Simulation summary

Q: What does r2SCAN give for the lanthanum nickel germanide LaNiGe₂ [Cmmm, orthorhombic]?
A: The Ge 4s electron count per atom (filled states) is 1.4, the E_F-referenced center of mass of the occupied Ge 4s partial DOS is -8.90 eV, the Ge 4p electron count per atom (filled states) is 2.8 and the E_F-referenced center of mass of the occupied Ge 4p partial DOS is -3.16 eV.

Q: What does r2SCAN give for CuNi2S3 [Fdd2]?
A: The Cu 3d electron count per atom (filled states) is 9.6, the E_F-referenced center of mass of the occupied Cu 3d partial DOS is -2.65 eV, the Ni 3d electron count per atom (filled states) is 8.6, the E_F-referenced center of mass of the occupied Ni 3d partial DOS is -2.53 eV, the S 3p electron count per atom (filled states) is 4.7 and the E_F-referenced center of mass of the occupied S 3p partial DOS is -4.21 eV.